Calculated properties

Crystal & Symmetry & System & Method & Remark & Result \\
\hline
florenskyite (TiFeP) & - & (210) facet, slab: large & RPBE & - & adsorption energy of atomic nitrogen at the GGA-RPBE level -1.20 eV \\
ZrMoSi (zirconium molybdenum silicide) & #62 & - & RPBE & - & adsorption energy of atomic nitrogen at the GGA-RPBE level -2.18 eV \\
Ba$_6$Ga$_2$O (barium gallium oxide) & #14 & (10$\bar{4}$) facet & RPBE & - & adsorption energy of atomic nitrogen at the GGA-RPBE level -1.02 eV \\
Tm-Ni-Ir compound TmNiIr & #74 & (001) facet, slab: large & RPBE & - & adsorption energy of atomic nitrogen at the GGA-RPBE level -0.68 eV; adsorption energy of atomic oxygen at the GGA-RPBE level -1.24 eV; RPBE adsorption energy of N relative to that of O 0.56 eV \\
YIr3 & R-3m & (0001) surface & RPBE & - & adsorption energy of atomic nitrogen at the GGA-RPBE level -0.54 eV \\
As2 S1 Sc6 (10$\bar{1}$0) surface & #189 & - & RPBE & - & adsorption energy of atomic nitrogen at the GGA-RPBE level -2.77 eV \\
AlB2-type MgB$_2$ & #191 & - & RPBE & −0.66 eV and −0.56 eV on other faces & adsorption energy of atomic nitrogen at the GGA-RPBE level -0.20 eV \\
Zr2SbAs & R3m & (01-15) surface & RPBE & - & adsorption energy of atomic nitrogen at the GGA-RPBE level -0.72 eV \\
Sr2NiCu & P63/mmc & (0001) surface & RPBE & - & adsorption energy of atomic nitrogen at the GGA-RPBE level 0.10 eV \\
Zr$_5$ZnSb$_3$ (zirconium zinc antimonide) & #193 & (10$\bar{1}$0) facet & RPBE & - & adsorption energy of atomic nitrogen at the GGA-RPBE level -1.67 eV \\
Er5NiS4 & I4/m & (001) surface & RPBE & - & adsorption energy of atomic nitrogen at the GGA-RPBE level -1.13 eV \\
Ni2TaGa & Fm-3m & (110) surface & RPBE & - & adsorption energy of atomic nitrogen at the GGA-RPBE level -1.91 eV \\
TiNb$_4$C$_4$ (titanium niobium carbide) & #12 & (31$\bar{2}$) facet & RPBE & - & adsorption energy of atomic nitrogen at the GGA-RPBE level -1.93 eV \\
Cu$_2$TiTe$_3$ (copper titanium telluride) & #12 & (20$\bar{1}$) facet & RPBE & relaxed again to a volume 9% larger than its try's & adsorption energy of atomic nitrogen at the GGA-RPBE level 1.26 eV \\
P4 Se1 Y5 (010) surface & #71 & - & RPBE & - & adsorption energy of atomic nitrogen at the GGA-RPBE level 0.61 eV \\
Dy$_5$S$_4$ (dysprosium sulfide) & #166 & (10$\bar{1}$10) facet & RPBE & - & adsorption energy of atomic nitrogen at the GGA-RPBE level -2.64 eV \\
Cu & Fm-3m & (111) surface & RPBE & relaxed again to a volume 9% larger than its try's & adsorption energy of atomic nitrogen at the GGA-RPBE level 1.63 eV \\
ScRhSb (scandium rhodium antimonide) & #216 & - & RPBE & +0.20 eV and −0.55 eV on other faces & adsorption energy of atomic nitrogen at the GGA-RPBE level 0.05 eV \\
Mg-Au-Al compound Mg$_{17}$AuAl$_{11}$ & #8 & - & RPBE & - & adsorption energy of atomic nitrogen at the GGA-RPBE level -0.56 eV \\
Y-Co-Sn compound YCoSn & #62 & (101) facet & RPBE & - & adsorption energy of atomic nitrogen at the GGA-RPBE level -0.82 eV \\
TaMo2Be2 & P4/mbm & (001) surface, slab: large & RPBE & - & adsorption energy of atomic nitrogen at the GGA-RPBE level -2.50 eV; adsorption energy of atomic oxygen at the GGA-RPBE level -2.29 eV; RPBE adsorption energy of N relative to that of O -0.206 eV \\
Au-Ga-Al compound Au$_3$GaAl$_2$ & #11 & (11$\bar{1}$) facet & RPBE & - & adsorption energy of atomic nitrogen at the GGA-RPBE level 0.86 eV \\
Hf4GaSi & P4/mcc & - & RPBE & −2.40 eV and −2.83 eV on other faces & adsorption energy of atomic nitrogen at the GGA-RPBE level -2.68 eV \\
Gd-Ni-Ga compound GdNiGa$_2$ & #65 & (131) facet & RPBE & - & adsorption energy of atomic nitrogen at the GGA-RPBE level -0.69 eV \\